First-principles data

Within RPBE, the point defect Si<sub>Li</sub><sup>0</sup> (11-fold site) in Li<sub>2</sub>Si (No. 166) (24-atom supercell) is found to have a density of states within about 0.4 eV of the Fermi energy of 0.259 states/eV per atom.
Zr2TaC2N (I4/mmm) was studied in AM05, where its density of states within about 0.4 eV of the Fermi energy equals 0.292 states/eV per atom.
Within r²SCAN, the point defect v<sub>V</sub><sup>0</sup> in A15 IrV<sub>3</sub> (32-atom supercell) is found to have a density of states within about 0.4 eV of the Fermi energy of 0.769 states/eV per atom.
The point defect O<sub>C</sub> in cubic ZrC (sublattice concentration 1/16) was studied in rVV10, where its density of states within about 0.4 eV of the Fermi energy equals 0.188 states/eV per atom.
Al<sub>6</sub>YLa (No. 187) was studied in SCAN, where its density of states within about 0.4 eV of the Fermi energy equals 0.315 states/eV per atom.
Ca<sub>3</sub>Zn<sub>6</sub>As<sub>3</sub>Bi<sub>2</sub>P (No. 157) was studied in optB88-vdW, where its density of states within about 0.4 eV of the Fermi energy equals 0.038 states/eV per atom.
The point defect Zn<sub>Si</sub> (10-fold site) in NiCoSi<sub>4</sub> (No. 166) (sublattice concentration 1/16) was studied in GGA-PBEsol, where its density of states within about 0.4 eV of the Fermi energy equals 0.269 states/eV per atom.
The point defect V<sub>Si</sub><sup>0</sup> (next to 1 Co, 3 Ni and 5 Ti) in NiCoTi<sub>2</sub>Si<sub>2</sub> (No. 31) (24-atom supercell) was studied in GGA-PBE (remark: doubtful: the average over energy may be far from the value at the Fermi level itself, and can even change the other way), where its density of states within about 0.4 eV of the Fermi energy equals 0.832 states/eV per atom.
Within GGA-PBE, a neutral Mo-on-Ti antisite in TiMo3N4 (P63/mmc) (32-atom cell) is found to have a density of states within about 0.4 eV of the Fermi energy of 0.473 states/eV per atom.
A neutral Sb vacancy in Cu4SbAs (P4mm) (24-atom cell) was studied in AM05, where its density of states within about 0.4 eV of the Fermi energy equals 0.324 states/eV per atom.
Within DFT-LDA, Mo<sub>2</sub>Zr (No. 141) (with -0.8% equibiaxial strain applied parallel to (001)) is found to have a density of states within about 0.4 eV of the Fermi energy of 0.631 states/eV per atom.
Within r²SCAN, CSi7 (Amm2) is found to have a density of states within about 0.4 eV of the Fermi energy of 0.082 states/eV per atom.